Within r2SCAN meta-GGA, intermetallic RuZn2Ga [No. 11] is found to have a formation energy of -0.22 eV/atom.

Within r2SCAN meta-GGA, GeO2 [No. 46] is found to have a formation energy of -1.72 eV/atom. As measured, GeO2 (phase not stated) has a formation enthalpy of -580 kJ/mol (298 K).

Within r2SCAN meta-GGA, CsRb3K2F6 [C2/m] is found to have a formation energy of -2.87 eV/atom.

Within r2SCAN meta-GGA, ZrMnAs [I4/mmm] is found to have a formation energy of -0.86 eV/atom.